First-principles data

Compound & Space group & Functional & Result \\
\hline
monoclinic NaLiRuO3 & C2/m & r2SCAN meta-GGA & E_above_hull 6 meV per atom; cohesive energy 4.54 eV/atom; theoretical density 4.87 g/cc \\
KYbP2O7 & P21/c & HSE06 hybrid DFT & computed Eg^dir 4.99 eV \\
tetragonal Y2Sc4Sn3O2 & I4/mmm & r2SCAN meta-GGA & closest Sc–O contact distance 2.21 Å; closest Y–O contact distance 2.42 Å; closest Sc–Sn contact distance 2.95 Å; closest Y–Sn contact distance 3.13 Å \\
cubic Cu6TaNbSe8 & F-43m & r²SCAN with spin–orbit coupling & spin splitting of the valence band 0.00 meV; CB spin splitting 4 meV; spin-splitting coefficient αCB 0.12 eV Å \\